Computed values

Calculations on N occupying the oxygen site in a-InGaZnO4 with r2SCAN meta-GGA (remark: a learned potential made the glass; not checked against measurements, and a related check on crystals missed) yield a σ[ε(+1/-1)], site-to-site of 0.22 eV and a standard deviation σ of the site-resolved (+1/-1) charge-state transition levels referenced to the valence-band maximum of 0.23 eV.